{"formula": "Ti5C2N3", "sg": "C2/m", "case": "(100) surface, 17.5 Å film", "xc": "PBEsol", "density of states within about 0.2 eV of the Fermi level [states/eV per atom]": 0.428}
{"formula": "Mg₂CdZn₃O₆", "sg": "P3m1", "case": "In_Cd center, on 1 of 4 sublattice sites", "xc": "PET-OMat-S (machine-learned potential)", "substitution energy [eV]": 0.22}
{"formula": "B20 NiSi (0 0 1)", "case": "11.2 Å thin film", "xc": "r²SCAN+rVV10", "work function [eV]": 4.84, "measured": "NiSi (Pnma): work function = 4.82 eV"}
{"formula": "α-TiCl₃", "case": "nanosheet, 1L nanosheet", "xc": "r²SCAN+rVV10", "electron affinity [eV]": 5.25}
{"formula": "MnPtSe3S", "case": "sheet", "xc": "PBE+U", "net magnetic moment [μB per atom]": 0.50}
{"formula": "KNaTe", "sg": "Pnma", "case": "(001) surface, 18.8 Å film", "xc": "PBEsol", "electron affinity [eV]": 1.79}
{"formula": "LiGaO2", "sg": "Pna21", "case": "(010) surface, 9.6 Å film", "xc": "LDA", "electron affinity [eV]": 3.98}
{"formula": "MnFeCo₂B₂", "sg": "Fmm2", "xc": "PBE", "remark": "doubtful: it includes the strain energy of another functional's geometry", "energy of mixing from FeCoB and MnCoB in the Fmmm structure [meV/atom]": -4.744}